Computed values

DFT-HSE06 gives interstitial hydrogen near the interface between amorphous HfO$_2$ and the underlying amorphous In$_2$O$_3$ (within amorphous HfO$_2$, 3.0 Å off interface 2, attached to 1 O in charge state q = +1, to 3 Hf in charge state q = -1) (remark: one site in one model; shallow levels aren't counted) an only stable charge state within the gap of amorphous In$_2$O$_3$ of 1 e.